Hf6O in R-3
functional: r²SCAN
√⟨u²⟩ per Cartesian component for Hf at 0 K: 0.029 Å
√⟨u²⟩ per Cartesian component for O at 0 K: 0.053 Å

TaMnCoAl in F-43m, #216
functional: r²SCAN
√⟨u²⟩ per Cartesian component for Ta at 0 K: 0.026 Å
√⟨u²⟩ per Cartesian component for Mn at 0 K: 0.035 Å
√⟨u²⟩ per Cartesian component for Co at 0 K: 0.036 Å
√⟨u²⟩ per Cartesian component for Al at 0 K: 0.045 Å